Computed values

- otherwise H-covered diamond(001)-2×1, reaction Cl* + H* → HCl(g) (recombinative desorption) at the two atoms of one dimer (C-Cl and C-H), slab model with a 1.01 nm² lateral cell: HSE06-D3(BJ)//r2SCAN+rVV10 (remark: r2SCAN+rVV10 missed its lab check on barriers; the products lie above the transition state; the saddle covers only part of the step) activation barrier 2.87 eV, overall reaction barrier, maximum energy rise from any state to a subsequent state, including product desorption 3.33 eV
- (101) face of alpha-cristobalite SiO2 carrying 4.9 hydroxyls per square nanometre as single silanols, C atom (in C9H17N2Zr; bonded to H, 2 C and Zr; one of 5 alike) of the adsorbed product of the step O-H* + ZrCp(NMe2)3 → O-Zr(C5H5)(NMe2)2* + HNMe2, 0.61 nm⁻² coverage: PBEsol ΔSCF on r2SCAN+rVV10 geometries (remark: not checked against measurements; the product may have lower forms) core-level C 1s binding-energy shift (relative to C bonded to H, 2 C and Zr in gaseous ZrCp(NMe2)3) 0.36 eV